Y16Sc3Al5O36 (yttrium scandium aluminum oxide) (#1) by GGA-PBEsol -> low-frequency dielectric constant 15.9
SrCaMgP2 (strontium calcium magnesium phosphide) (#36) by GGA-PBEsol (remark: doubtful) -> low-frequency dielectric constant 16.3
K2Rh2S3Se (#8) by GGA-PBEsol (remark: doubtful) -> low-frequency dielectric constant 12.3
As2S5 (#43) by GGA-PBEsol -> low-frequency dielectric constant 9.9
HfN8O4Zr7 (#44) by GGA-PBEsol (remark: doubtful: it relaxed to a cell whose proportions differ from the given one's by over 8%) -> low-frequency dielectric constant 14.7
Ba2H2BrCl3 (Pm) by GGA-PBEsol -> low-frequency dielectric constant 8.7
Cs2PbBr4 (cesium lead bromide) (#12) by GGA-PBEsol (remark: doubtful) -> low-frequency dielectric constant 11.6
RbAlS2 (rubidium aluminum sulfide) (#15) by GGA-PBEsol -> low-frequency dielectric constant 8.3